Simulation summary

We ran DFT-r2SCAN on orthorhombic SnAl2InLa2 [Imm2] and found that its ρ is 5.73 g/cc, its E_coh is 4.10 eV/atom and its density of states at the Fermi level is 0.341 per eV per atom.
When orthorhombic Cd2PI [Pmc21] is calculated with HSE06 with spin-orbit coupling, the CB-edge spin splitting Δ_c from HSE06 is 0.000 meV, the HSE06 band-gap energy (SOC included) is 2.20 eV, the HSE06 VB-edge uniaxial spin fraction is 99 %, the valence-band-edge spin splitting calculated with HSE06 is 0.000 meV, the HSE06 conduction-band-edge Rashba constant is 0.02 eV Å and the Rashba spin-orbit coupling parameter at the top of the valence band in HSE06 is 0.15 eV Å.